r2SCAN+U predicts that the CoAl4B2O10 (100) surface (P2_1/c) (top layer a half layer of Co, then O) has an empty surface state depth below EC of 1.50 eV and a direction-averaged surface stress (tensile positive) of 2.0 N/m.